{"formula": "α-quartz SiO2", "sg": "#154", "case": "C atom occupying a Si lattice site paired with a vacant Si site (C_Si–Va_Si), charge -3, spin 1/2, about C1 symmetry, nucleus: Si with 4 O at 1.60 to 1.64 Å, 1.6 Å from the atom with the most spin", "xc": "DD-PBE0 on HSE06 geometries", "remark": "HSE06, which gave the structure, may spread the hole too far; the isotropic part lacks core polarization", "²⁹Si Fermi contact term [MHz]": 39.7, "A_dip(²⁹Si) (A∥ = A_iso + 2A_dip) [MHz]": -2.31}
{"formula": "amorphous InGaZnO4 quenched at 3 K/ps", "case": "Ga atom (bonded to 4 O; 2.85 Å from the defect) at interstitial H (charge -1; as H on metal; nearest metals Ga at 1.6 Å, Zn at 2.0 Å, Ga at 2.7 Å, Ga at 2.8 Å and Zn at 3.0 Å)", "xc": "LAK on r2SCAN geometries", "remark": "such values missed their lab check; a learned potential made the glass; usually not the lowest form at this charge", "NQCC C_Q for Ga-71 [MHz]": 24.6}